Computed values

r²SCAN run on CaLa2C [P-3m1] finished: ⟨V_Bader⟩(Ca) = 39.9 Å3, ⟨V_Bader⟩(La) = 30.8 Å3, ⟨V_Bader⟩(C) = 19.6 Å3
r2SCAN+U run on NaCoF₃ (sodium cobalt fluoride) [Cmcm] finished: ⟨V_Bader⟩(Na) = 7.8 Å3, ⟨V_Bader⟩(Co) = 9.1 Å3, ⟨V_Bader⟩(F) = 13.3 Å3
r²SCAN run on AsCaO₆Rh [P3̄1c] finished: ⟨V_Bader⟩(Ca) = 12.2 Å3, ⟨V_Bader⟩(Rh) = 10.4 Å3, ⟨V_Bader⟩(As) = 5.9 Å3, ⟨V_Bader⟩(O) = 13.4 Å3
r2SCAN+U run on CsMgCrF₆ (cesium magnesium chromium fluoride) [P312] finished: ⟨V_Bader⟩(Cs) = 36.7 Å3, ⟨V_Bader⟩(Mg) = 4.5 Å3, ⟨V_Bader⟩(Cr) = 7.6 Å3, ⟨V_Bader⟩(F) = 15.9 Å3
r²SCAN run on intermetallic TiCrNi₆ [P6̄m2] finished: ⟨V_Bader⟩(Ti) = 8.8 Å3, ⟨V_Bader⟩(Cr) = 9.8 Å3, ⟨V_Bader⟩(Ni) = 11.8 Å3
r2SCAN+U run on Li3VF6 [Pna21] finished: ⟨V_Bader⟩(Li) = 2.9 Å3, ⟨V_Bader⟩(V) = 7.7 Å3, ⟨V_Bader⟩(F) = 14.0 Å3
r²SCAN run on intermetallic SrMgAu₂Zn₂ [P3̄m1] finished: ⟨V_Bader⟩(Sr) = 20.1 Å3, ⟨V_Bader⟩(Mg) = 6.3 Å3, ⟨V_Bader⟩(Au) = 31.6 Å3, ⟨V_Bader⟩(Zn) = 18.4 Å3
r²SCAN run on Cs₂O₈P₂Th [I4₁/amd] finished: ⟨V_Bader⟩(Cs) = 34.4 Å3, ⟨V_Bader⟩(Th) = 17.4 Å3, ⟨V_Bader⟩(P) = 2.8 Å3, ⟨V_Bader⟩(O) = 16.4 Å3
r²SCAN run on intermetallic ZnGa [Cmcm] finished: ⟨V_Bader⟩(Zn) = 14.6 Å3, ⟨V_Bader⟩(Ga) = 17.4 Å3
r²SCAN run on intermetallic ScCoAl [Pnma] finished: ⟨V_Bader⟩(Sc) = 11.1 Å3, ⟨V_Bader⟩(Co) = 25.0 Å3, ⟨V_Bader⟩(Al) = 10.7 Å3
r2SCAN+U+rVV10 run on BrCl₇V₃ [Cm] finished: ⟨V_Bader⟩(V) = 10.0 Å3, ⟨V_Bader⟩(Br) = 30.1 Å3, ⟨V_Bader⟩(Cl) = 28.1 Å3
r2SCAN+rVV10 run on C₁₈H₁₀Cl₂N₂O₄ [P2₁/c] finished: ⟨V_Bader⟩(C) = 9.0 Å3, ⟨V_Bader⟩(H) = 5.0 Å3, ⟨V_Bader⟩(O) = 16.9 Å3, ⟨V_Bader⟩(N) = 14.1 Å3, ⟨V_Bader⟩(Cl) = 27.0 Å3
r²SCAN run on intermetallic Nb₂CoAu [P4/mmm] finished: ⟨V_Bader⟩(Nb) = 14.6 Å3, ⟨V_Bader⟩(Co) = 13.9 Å3, ⟨V_Bader⟩(Au) = 20.2 Å3
r2SCAN+rVV10 run on KAc₂Cl₇ (potassium actinium chloride) [R3̄m] finished: ⟨V_Bader⟩(K) = 21.2 Å3, ⟨V_Bader⟩(Ac) = 23.8 Å3, ⟨V_Bader⟩(Cl) = 32.8 Å3
r2SCAN+rVV10 run on In₅GaI₆ (indium gallium iodide) [C2/m] finished: ⟨V_Bader⟩(In) = 31.9 Å3, ⟨V_Bader⟩(Ga) = 25.2 Å3, ⟨V_Bader⟩(I) = 48.4 Å3
r²SCAN run on marcasite-type osmium diantimonide finished: ⟨V_Bader⟩(Os) = 20.4 Å3, ⟨V_Bader⟩(Sb) = 22.3 Å3